PBEsol on r2SCAN+rVV10 geometries predicts that a free-standing ZrO₂ slab (parent phase: monoclinic P21/c, orientation: (111), cation layers: 5) (each surface carrying 3 added H₂O per 49 Å²) (remark: the same calculation in r2SCAN+rVV10 missed its lab check) has a surface energy σ (mean of both faces, relative to the crystal and free H2O at 0 K) of 0.0 J/m2 and an E_ads per H₂O on the clean slab (negative if exothermic) of -1.340 eV.

PBEsol on HSE06 geometries gives an O vacancy with added 2 H (charge +4; 0.3 Å into the amorphous In2O3 from the interface; nearest its centre are O at 1.7 Å, Hf at 1.9 Å and O at 2.0 Å) in a stack of amorphous HfO₂ on an amorphous In₂O₃ substrate (remark: atoms' shifts narrowly missed their lab check; one small model of the interface; includes a wider rearrangement of the stack; atoms move off their sites; the passivant doesn't stay bonded at the defect) an initial-state O 1s binding energy shift due to the defect, for a single atom 3.0 Å from the defect centre of 0.28 eV, an initial-state O 1s core-level shift (CLS) in binding energy due to the defect for a single atom at 3.2 Å from its centre (lower in value of 2 inequivalent sites there) of 0.13 eV, a defect-induced initial-state O 1s binding-energy shift for one atom 3.2 Å from the defect center (higher-valued of 2 site types at that distance) of 1.40 eV, an initial-state Hf 4f binding energy shift due to the defect, for a single atom 3.2 Å from the defect centre of 0.24 eV, an initial-state In 3d binding energy shift due to the defect, for a single atom 3.3 Å from the defect centre of 0.40 eV and a defect-induced O 1s core-level binding energy shift (initial-state approximation, mean of 2 atoms at 3.6 Å from the defect centre) of 0.52 eV.

LAK on r2SCAN geometries gives an O atom (bonded to 2 In and 1 Ga; 3.43 Å from the defect) at interstitial H (charge -1; as a hydroxyl; nearest metals Zn at 2.3 Å, Ga at 2.5 Å, Zn at 2.8 Å, Ga at 2.9 Å and Ga at 3.2 Å) in amorphous InGaZnO4 (remark: such values missed their lab check; a learned potential made the glass; it may ionize in a larger cell; metals trap two of the electrons, and in HSE06 such forms are almost never as stable as charge +1; includes a lasting rearrangement of the glass) a C_Q(¹⁷O) of 3.29 MHz.

LAK on r2SCAN geometries predicts that an O vacancy (charge +1; the missing O was bonded to 2 In and 1 Ga; nearest metals Ga at 1.9 Å, In at 2.1 Å, In at 2.4 Å, Ga at 3.0 Å and Ga at 3.4 Å) in amorphous InGaO_x (In/Ga = 1/2) (remark: not checked against measurements; a learned potential made the glass; this form is never the stable one in HSE06) has an In, Ga and H hyperfine-induced ESR width (SD of the full spectrum about its centre) of 188.2 mT, an rms EPR linewidth ΔB_rms (whole pattern, In, Ga and H hyperfine structure, top-contributing nucleus left out) of 41.2 mT and a spin-density participation ratio normalised to a cell of about 180 atoms of 0.052.